Calculated properties

GaN, 2D sheet | PBEsol | wavenumber of the lowest-lying optical phonon at the Brillouin zone centre (negative if imaginary): 258.3 cm-1
Ge₂TiSnO₆ (R3m) | MACE-MPA-0 (machine-learned potential) | wavenumber of the lowest-lying optical phonon at the Brillouin zone centre (negative if imaginary): -27.23 cm-1
Ti3V3GeSi2 (P-6) | SevenNet-0 (machine-learned potential) | wavenumber of the lowest-lying optical phonon at the Brillouin zone centre (negative if imaginary): 130.0 cm-1
RuCoNiSi₆ (P3m1) | PET-OMat-S (machine-learned potential) | wavenumber of the lowest-lying optical phonon at the Brillouin zone centre (negative if imaginary): 81.39 cm-1
Ga2PSb (P-4m2), on the lattice of In2PSb | PBEsol+D3(BJ) | wavenumber of the lowest-lying optical phonon at the Brillouin zone centre (negative if imaginary): 78.13 cm-1
rock-salt SnTe (Fm-3m), -1% biaxial strain in the (110) plane | PBEsol | wavenumber of the lowest-lying optical phonon at the Brillouin zone centre (negative if imaginary): 30.16 cm-1
L12 TiPd₃ | PET-OMat-S (machine-learned potential) | wavenumber of the lowest-lying optical phonon at the Brillouin zone centre (negative if imaginary): 127.2 cm-1
FeSeS (Pmn2₁), +2.4% biaxial strain parallel to (100) | PBE | wavenumber of the lowest-lying optical phonon at the Brillouin zone centre (negative if imaginary): 156.3 cm-1
chalcopyrite CdGeAs₂ | MACE-MPA-0 (machine-learned potential) | wavenumber of the lowest-lying optical phonon at the Brillouin zone centre (negative if imaginary): 38.37 cm-1
CuAu-ordered InGaSb₂ (P4̄m2), -2% biaxial strain parallel to (001) | LDA | wavenumber of the lowest-lying optical phonon at the Brillouin zone centre (negative if imaginary): 39.37 cm-1
Hf₃Si₃P₈ (Imm2) | PET-MAD-S 1.6 (machine-learned potential) | wavenumber of the lowest-lying optical phonon at the Brillouin zone centre (negative if imaginary): 44.14 cm-1
PbGe₂Te₃ (P3̄m1) | PBEsol | wavenumber of the lowest-lying optical phonon at the Brillouin zone centre (negative if imaginary): -36.02 cm-1